| formula | symmetry | theory | enthalpy of formation [eV/atom] | experiment |
|---|---|---|---|---|
| CsIrPtSiAs | #44 | PBEsol | -0.48 | - |
| PbHf₄Zr₃O₁₆ | #1 | r2SCAN | -3.39 | - |
| VNi₁₂CuZn₂ | #139 | r2SCAN | -0.12 | - |
| Sc35GeN32 | P3m1 | r2SCAN | -2.08 | - |
| ordered CoSn₀.₅Ge₀.₅ | #14 | r2SCAN | 0.03 | - |
| EuIn30SnAs32 | P-43m | r²SCAN+rVV10 | -0.36 | - |
| FeZr₄Ru₃Te₄ | #6 | r²SCAN+rVV10 | -0.52 | - |
| Sr8Ca7CrO16 | P-1 | r²SCAN0 | -2.94 | - |
| Cs₄AsSe₄ | #2 | r²SCAN+rVV10 | -1.11 | - |
| Ge2SeS | Pmc21 | r2SCAN | -0.22 | - |
| ZnBeGe₂N₄ | #82 | B3LYP | -0.37 | - |
| terbium sesquiselenide | #70 | r2SCAN | -2.20 | - |
| Fe₃Co₄Zn | #123 | r2SCAN | -0.15 | - |
| Sc₂Hf₅Ti₂N₁₀ | #12 | r2SCAN | -1.99 | - |
| Na₇La₈NS₁₄ | #8 | r2SCAN | -2.08 | - |
| Li₂Sn₂TeSe₂ | #166 | r²SCAN+rVV10 | -0.77 | - |
| SnGeSi2As4 | C2/m | r²SCAN+rVV10 | -0.03 | - |
| Li₂AgSb | #216 | r²SCAN+rVV10 | -0.49 | - |
| Cu₂Cd₃Ge₂S₈ | #81 | r2SCAN | -0.52 | - |
| GeS2 | P42/nmc | rev-vdW-DF2 | -0.32 | GeS2 (phase not stated): formation enthalpy -125.4 kJ/mol (298 K) |
| Sr₅Ta₄O₁₅ | #164 | r²SCAN+rVV10 | -3.37 | - |
| Li₂AgSc₃S₆ | #157 | r2SCAN | -1.80 | - |
| Y3Hg2Ga4Ge2 | P-3m1 | r2SCAN | -0.51 | - |
| ZrBeSi | #194 | r2SCAN | -0.79 | - |
| Ti₄Pt₂CN₂ | #164 | r2SCAN | -1.32 | - |
| Li₂PdH₂ | #139 | r2SCAN | -0.46 | - |
| HoNi₄In | #186 | r2SCAN | -0.38 | - |
| CuCl2 | Pnnm | r²SCAN+rVV10 | -0.80 | CuCl2 (C2/m): formation enthalpy -220 kJ/mol (298 K) |
| MgZr8Al2Pb3SnN4 | Pmn21 | r2SCAN | -0.98 | - |
| Co₅Ga₄Ge | #12 | r2SCAN | -0.14 | - |
| AgVMoS4 | Pmma | r²SCAN+rVV10 | -0.86 | - |
| Tl₂In₂SiSe₆ | #140 | r²SCAN+rVV10 | -0.61 | - |